Calculated properties

[r²SCAN] cubic ordered In0.25Al0.75As in P-43m, potassium interstitial (K_i), ordered alloy: distance from the K atom to its nearest neighbour, Al (charge +1) = 2.76 Å